Computed values

DFT (r2SCAN) gives a substitutional As impurity at the S site (As_S) (site 3 of 3) in Lu₄S₅O (space group C2, no. 5) (As doping level: 5%) a net spin magnetization integrated over the cell of 1 Bohr magnetons and a maximum atom-resolved spin moment of 0.392 Bohr magnetons. WC predicts that C substituting for N (site 1 of 2) in beta-Ge3N4 (space group P63/m) (1 in 16) has a net spin magnetization integrated over the cell of 1 Bohr magnetons and a maximum atom-resolved spin moment of 0.257 Bohr magnetons. WC predicts that a substitutional Cr impurity at the Ni site (Cr_Ni) in nickel(II) oxide (NiO) (space group R3̄m, no. 166) (substituted fraction x = 1/14) (remark: doubtful: the moment doesn't fit the electron count, so bands are partly filled on this k-mesh) has a net spin magnetization integrated over the cell of 1.559 Bohr magnetons and a maximum atom-resolved spin moment of 2.558 Bohr magnetons. DFT-PBEsol predicts that a neutral C vacancy defect (Vac_C) (next to 3 Si and 1 Ti) in TiSiC₂ (space group P3m1, no. 156) (calculated in a cell of 36 atoms) (remark: doubtful: the moment doesn't fit the electron count, so bands are partly filled on this k-mesh) has a net spin magnetization integrated over the cell of 1.213 Bohr magnetons and a maximum atom-resolved spin moment of 0.258 Bohr magnetons. PW91 predicts that a substitutional Al impurity at the Zn site (Al_Zn) in ZnMg₃O₄ (space group Pm3̄m, no. 221) (substituted fraction x = 1/4) (remark: doubtful) has a net spin magnetization integrated over the cell of 0.341 Bohr magnetons and a maximum atom-resolved spin moment of 0.041 Bohr magnetons. HSEsol predicts that a substitutional Cu impurity at the Zr site (Cu_Zr) in HZO (HfZrO₄) (space group Cmmm, no. 65) (substituted fraction x = 1/4) (remark: doubtful) has a net spin magnetization integrated over the cell of 0.000 Bohr magnetons and a maximum atom-resolved spin moment of 0.045 Bohr magnetons. DFT-PBE gives a substitutional Zn impurity at the Ga site (Zn_Ga) in rhombohedral lanthanum gallate (substituted fraction x = 1/6) a net spin magnetization integrated over the cell of 1 Bohr magnetons and a maximum atom-resolved spin moment of 0.116 Bohr magnetons. r2SCAN+rVV10 gives a neutral Cs vacancy defect (Vac_Cs) in α-cesium chloride (calculated in a cell of 32 atoms) (remark: doubtful: the moment doesn't fit the electron count, so bands are partly filled on this k-mesh) a net spin magnetization integrated over the cell of 0.888 Bohr magnetons and a maximum atom-resolved spin moment of 0.060 Bohr magnetons. AM05 predicts that a substitutional N impurity at the O site (N_O) (next to 2 Hf and 1 Sn) in SnHfO₄ (space group I4₁md, no. 109) (N doping level: 6.25%) has a net spin magnetization integrated over the cell of 1 Bohr magnetons and a maximum atom-resolved spin moment of 0.806 Bohr magnetons. DFT (r2SCAN) predicts that a neutral Al vacancy defect (Vac_Al) in AlSc₃N₄ (space group C2/m, no. 12) (calculated in a cell of 32 atoms) (remark: doubtful: the moment doesn't fit the electron count, so bands are partly filled on this k-mesh) has a net spin magnetization integrated over the cell of 1.813 Bohr magnetons and a maximum atom-resolved spin moment of 0.195 Bohr magnetons. DFT-PBE gives a substitutional P impurity at the S site (P_S) (site 2 of 2) in Cd₈S₄Te₃Se (space group P3m1, no. 156) (P doping level: 25%) (remark: doubtful) a net spin magnetization integrated over the cell of 0.226 Bohr magnetons and a maximum atom-resolved spin moment of 0.031 Bohr magnetons. DFT-PBEsol predicts that a neutral Sb vacancy defect (Vac_Sb) in a sheet of BiSbSeTe₂ (calculated in a cell of 35 atoms) (remark: doubtful) has a net spin magnetization integrated over the cell of 0.001 Bohr magnetons and a maximum atom-resolved spin moment of 0.000 Bohr magnetons. WC gives a substitutional Ir impurity at the Pt site (Ir_Pt) (site 4 of 4) in Ni₇Pt₅Fe₄ (space group Cmm2, no. 35) (Ir doping level: 20%) (remark: doubtful) a net spin magnetization integrated over the cell of 18.24 Bohr magnetons. DFT-PBE predicts that a substitutional Ge impurity at the B site (Ge_B) in a sheet of boron antimonide (BSb) (substituted fraction x = 1/16) has a net spin magnetization integrated over the cell of 0.969 Bohr magnetons and a maximum atom-resolved spin moment of 0.057 Bohr magnetons. mBJ predicts that the neutral Li interstitial (Liᵢ) in SnSi₅C₆ (space group P3m1, no. 156) (calculated in a cell of 48 atoms) (remark: doubtful) has a net spin magnetization integrated over the cell of 0.049 Bohr magnetons and a maximum atom-resolved spin moment of 0.002 Bohr magnetons. r2SCAN+rVV10 predicts that Cu substituting for Ni in Na2NiO2 (space group C2/m) (1 in 7) has a net spin magnetization integrated over the cell of 1 Bohr magnetons and a maximum atom-resolved spin moment of 0.617 Bohr magnetons. DFT-PBEsol gives Ga substituting for Si in GeSiO4 (space group C2) (1 in 6) a net spin magnetization integrated over the cell of 1 Bohr magnetons and a maximum atom-resolved spin moment of 0.161 Bohr magnetons. r2SCAN+D4 predicts that a substitutional Cu impurity at the Zn site (Cu_Zn) in a sheet of zinc thiogallate (ZnGa₂S₄) (substituted fraction x = 1/4) (remark: doubtful) has a net spin magnetization integrated over the cell of 1 Bohr magnetons and a maximum atom-resolved spin moment of 0.390 Bohr magnetons. DFT (r2SCAN) predicts that a neutral O vacancy defect (Vac_O) (next to 2 W) in tetragonal tungsten(VI) oxide (space group P4/ncc, no. 130) (calculated in a cell of 32 atoms) (remark: doubtful) has a net spin magnetization integrated over the cell of 0.444 Bohr magnetons and a maximum atom-resolved spin moment of 0.041 Bohr magnetons. DFT-PBE predicts that a substitutional N impurity at the O site (N_O) (2-fold site) in auric oxide (Au₂O₃) (space group Fdd2, no. 43) (N doping level: 16.7%) has a net spin magnetization integrated over the cell of 1 Bohr magnetons. r2SCAN+D3(BJ)-ATM gives a neutral native As interstitial (Asᵢ) in InAlGa₁₀P₁₀As₂ (space group P1, no. 1) (calculated in a cell of 24 atoms) (remark: doubtful: the moment doesn't fit the electron count, so bands are partly filled on this k-mesh) a net spin magnetization integrated over the cell of 0.547 Bohr magnetons and a maximum atom-resolved spin moment of 0.091 Bohr magnetons. DFT-PBE gives a neutral P vacancy defect (Vac_P) in chalcopyrite magnesium germanium phosphide (calculated in a cell of 32 atoms) a net spin magnetization integrated over the cell of 0.926 Bohr magnetons and a maximum atom-resolved spin moment of 0.063 Bohr magnetons. rev-vdW-DF2 gives Mn substituting for Sb (site 2 of 2) in hexagonal GeSb4Te7 (space group P-3m1) (1 in 12) (remark: doubtful: the moment doesn't fit the electron count, so bands are partly filled on this k-mesh) a net spin magnetization integrated over the cell of 4.123 Bohr magnetons and a maximum atom-resolved spin moment of 3.864 Bohr magnetons. DFT-PBEsol gives a substitutional Ni impurity at the Ag site (Ni_Ag) (next to 1 Br and 3 Cl) in Ag₂ClBr (space group P3m1, no. 156) (substituted fraction x = 1/18) (remark: doubtful: the moment doesn't fit the electron count, so bands are partly filled on this k-mesh) a net spin magnetization integrated over the cell of 1.178 Bohr magnetons and a maximum atom-resolved spin moment of 0.992 Bohr magnetons.